DFT results

* Nb₄C₂SiSn [P6̄m2]: GGA-PBEsol calculated band gap 0.0 eV
* TiMo₃S₂Se₆ [P3m1], (0001) in-plane biaxial strain of -4.5%: rVV10 calculated band gap 0.0 eV
* Zn₃S₂Te [I4̄m2], -0.5% uniaxial deformation along [001]: GGA-PBEsol calculated band gap 1.1 eV
* TaSbV₂O₁₀ [Amm2]: DD-PBE0+SOC calculated band gap 3.6 eV
* Y2Tl2SSe3 [P3m1]: HSE calculated band gap 1.8 eV
* CaNiAuSi₂ [I4̄m2]: HSE calculated band gap 0.0 eV
* Sr₂Al₃Ge [P6̄m2]: revTPSS calculated band gap 0.0 eV
* CdZnGe₂Bi₄ [I4̄]: rSCAN calculated band gap 0.0 eV